{"compound": "cubic IrCaP", "space_group": "P2_13", "system": "Au at the Ir position, 1 in 8", "method": "HSE06", "substitutional energy [eV]": 1.0}
{"compound": "monoclinic Ca2Sr3Ba4(010) surface", "space_group": "C2/m", "system": "13.3 Å film", "method": "r²SCAN", "work function [eV]": 2.5}
{"compound": "trigonal AlTaSi(0001) surface", "space_group": "P3_212", "system": "6.7 Å film", "method": "rev-vdW-DF2", "calculated band gap Eg [eV]": 0.0}
{"compound": "orthorhombic Rh5Cr", "space_group": "Cmmm", "method": "PBEsol", "total magnetic moment per atom [μ_B/atom]": 0.1}
{"compound": "hexagonal GaMnLa3S7", "space_group": "P6_3", "method": "HSE06", "remark": "not the ground state", "total magnetic moment per atom [μ_B/atom]": 0.4}
{"compound": "monoclinic RuK2Br6(110) surface", "space_group": "C2/m", "system": "11.7 Å film", "method": "vdW-DF", "total magnetic moment per atom [μ_B/atom]": 0.2}
{"compound": "trigonal Zn3Cu2AuHf3", "space_group": "P31m", "system": "neutral vacancy on the Zn sublattice, 27-atom cell, from the pure elements", "method": "r2SCAN+D3(BJ)", "formation enthalpy [eV]": 2.2}
{"compound": "hexagonal molybdenum mononitride", "space_group": "P6_3/mmc", "system": "As at the Mo position (site 1 of 2), 1 in 16", "method": "r²SCAN", "a [Å]": 2.855, "cell length c [Å]": 11.54, "relative change in volume per atom [%]": 1.959}
{"compound": "monoclinic MoWS2Se2", "space_group": "P2/m", "system": "sheet, 2 layers", "method": "r2SCAN+D3(BJ)", "energy of cleavage [J m⁻²]": 0.5}
{"compound": "ZrS", "space_group": "P4/nmm", "system": "W substituting for Zr, 1 in 16", "method": "MS0", "electronic density of states near the Fermi level (within about 0.4 eV) [states/eV per atom]": 0.476}
{"compound": "trigonal Hg3Cd3S4Se2", "space_group": "P3m1", "system": "neutral vacancy on the Cd sublattice (next to 3 S and 1 Se), 36-atom cell", "method": "PBEsol", "remark": "doubtful: the moment doesn't fit the electron count, so bands are partly filled on this k-mesh", "cell spin magnetic moment [μB]": 0.836, "highest spin moment of any atom [μB]": 0.084}
{"compound": "L12 Pt3Ti(311) surface", "system": "5.9 Å film", "method": "PBEsol", "calculated band gap Eg [eV]": 0.0}
{"compound": "orthorhombic Ni2La3Ge2(100) surface", "space_group": "Immm", "system": "10.6 Å film", "method": "PBEsol", "surface energy γ [J m⁻²]": 1.2}
{"compound": "tetragonal GaZn2", "space_group": "I4/mmm", "system": "neutral Zn-on-Ga antisite, 27-atom cell, Ga-rich", "method": "PBEsol", "formation enthalpy [eV]": -0.2}
{"compound": "trigonal PtSeTe", "space_group": "P3m1", "system": "neutral vacancy on the Pt sublattice (site 3 of 5), 45-atom cell", "method": "r²SCAN", "electronic density of states near the Fermi level (within about 0.4 eV) [states/eV per atom]": 0.352}
{"compound": "Pt2Al3", "space_group": "P-3m1", "system": "(11-20) surface, 6.3 Å film", "method": "rMS-RPBEl", "remark": "doubtful", "electronic density of states near the Fermi level (within about 0.2 eV) [states/eV per atom]": 0.320}
{"compound": "monoclinic MnLi2TeO6", "space_group": "C2", "method": "r²SCAN", "a [Å]": 5.141, "lattice parameter b [Å]": 8.564, "cell length c [Å]": 5.250}
{"compound": "triclinic Fe5Mn2", "space_group": "P-1", "method": "HSE06", "calculated band gap Eg [eV]": 0.0}
{"compound": "tetragonal Ga2In3Sb5", "space_group": "I-4m2", "method": "PBEsol", "remark": "without LO-TO splitting", "highest phonon wavenumber at q = 0 (without LO–TO splitting) [cm-1]": 207}
{"compound": "rhombohedral InCdSbSe(11-20) surface", "space_group": "R3m", "system": "13.4 Å film", "method": "LAK", "ionization potential (IP) [eV]": 5.1}
{"compound": "CoGa5", "space_group": "I4/mcm", "system": "Al substituting for Ga (2-fold site), 1 in 20", "method": "BEEF-vdW", "electronic density of states near the Fermi level (within about 0.4 eV) [states/eV per atom]": 0.414}
{"compound": "monoclinic Ni6Pd2CoFe3", "space_group": "Pm", "system": "neutral Co-on-Pd antisite (next to 4 Fe, 6 Ni and 2 Pd), 24-atom cell", "method": "PBEsol", "electronic density of states near the Fermi level (within about 0.4 eV) [states/eV per atom]": 0.822, "spin polarisation in the vicinity of the Fermi level [%]": -55.58, "cell spin magnetic moment [μB]": 30.58, "highest spin moment of any atom [μB]": 2.910}
{"compound": "hexagonal Pd2BaGe(11-20) surface", "space_group": "P6_3/mmc", "system": "10.9 Å film", "method": "r2SCAN+D3(BJ)+SOC", "remark": "doubtful: it includes the strain energy of another functional's geometry", "surface energy γ [J m⁻²]": 1.1}
{"compound": "trigonal Bi2Ti3HfP2", "space_group": "P3m1", "method": "mTASK", "electronic density of states near the Fermi level (within about 0.2 eV) [states/eV per atom]": 0.295}
{"compound": "Ba4SrMg3Si4", "space_group": "Pm", "method": "MACE-MPA-0 (machine-learned potential)", "formation energy [eV atom⁻¹]": -0.3}
{"compound": "Hf6CN2", "space_group": "P-31m", "system": "(11-20) surface, 11.1 Å film", "method": "HSE06", "electronic density of states near the Fermi level (within about 0.2 eV) [states/eV per atom]": 0.564}
{"compound": "La2Ru3RhSi2P2", "space_group": "C2", "method": "MACE-MPA-0 (machine-learned potential)", "incompressibility [GPa]": 130}
{"compound": "AgBSe2", "system": "Al at the B position in a sheet, 1 in 8", "method": "r²SCAN", "remark": "doubtful", "E_vac − E_CBM [eV]": 3.9}
{"compound": "tetragonal PbAgSeF(100) surface", "space_group": "P4/nmm", "system": "4.1 Å film", "method": "r²SCAN", "E_vac − E_CBM [eV]": 3.0}
{"compound": "CaAuAs", "system": "(11-20) film, about 11 Å thick (on the ordered crystal's own axes), with Sb for the outermost As", "method": "HSE06", "electronic density of states near the Fermi level (within about 0.2 eV) [states/eV per atom]": 0.245}
{"compound": "monoclinic AuSrSbTe3(010) surface", "space_group": "P2_1/m", "system": "8.8 Å film", "method": "HSE12", "E_vac − E_CBM [eV]": 3.5}
{"compound": "orthorhombic Al4CuIr3La2", "space_group": "C222", "system": "neutral Cu-on-La antisite, 30-atom cell, from the pure elements", "method": "r²SCAN", "formation enthalpy [eV]": 3.5}